HSE06 run on rhombohedral thallium tin chloride Tl6SnCl8 in R-3 finished: calculated E_gap = 3.5 eV